Calculated properties

- hexagonal Pd₂Y₃Zn₃ (P6̄2m, #189): r2SCAN principal EFG component V_zz at the Y site 5.39 ×10²¹ V/m², EFG asymmetry parameter η at the Y site 0.51, principal EFG component V_zz at the Pd site 13.7 ×10²¹ V/m², EFG asymmetry parameter η at the Pd site 0.00, Pd quadrupolar coupling magnitude 218 MHz, highest nuclear quadrupole resonance frequency of palladium 65.5 MHz
- rhombohedral SSc₂Sn (R3m, #160): r2SCAN bare Drude plasma energy 4.15 eV, minimum Drude plasma frequency over polarization directions 3.22 eV, lowest volume plasmon energy E_p 16.71 eV, −ε′/ε″ (633 nm) 0.14, solar absorptance at zero transmittance 45 %, luminous transmittance of a 10 nm thick film 27 %
- Y2MgZn (P4/mmm): r2SCAN Im ε_inter at ħω = 3 eV 10, Im ε_inter at ħω = 5 eV 4.8
- orthorhombic Br₄Cl₂Cs₂V (Fmmm, #69): r2SCAN+U+rVV10 formation energy -1.57 eV atom⁻¹
- NaNpO(PO4) (C2/c): r2SCAN+U Np atomic magnetic moment μ(Np) 2.52 μB
- CsRb2Bi2Br9 (P-3m1): r2SCAN+rVV10 shortest Bi–Br distance 2.73 Å, shortest Rb–Br distance 3.82 Å, shortest Cs–Br distance 3.93 Å
- Y11Pt4Al9 (Cmmm): r2SCAN formation energy -0.79 eV atom⁻¹
- tetragonal Ta₂WZr (P4/mmm, #123): r2SCAN bandwidth of hyperbolic dispersion 0.00 eV, mean interband ε″ (800–2500 nm) 35
- CaSb2F8 (C2/m): r2SCAN+rVV10 m_h at 4° to the (100) plane normal 2.8 m₀, m*_h,b 3.4 m₀, valence-band hole effective mass at an angle of 4° to c 9.0 m₀
- orthorhombic CaMgSn (Pnma, #62): r2SCAN PDOS(E_F) of calcium 3d orbitals per eV per atom of Ca 0.046, PDOS(E_F) of tin 5s orbitals per eV per atom of Sn 0.002, PDOS(E_F) of tin 5p orbitals per eV per atom of Sn 0.023
- monoclinic C₁₂H₁₅ClFN (P2₁, #4): r2SCAN+rVV10 E(VB) − E(VB−1) 0.11 eV
- rhombohedral Mn₃PtS₈ (R3̄m, #166): r2SCAN+rVV10 conduction-band effective mass 1.00 m₀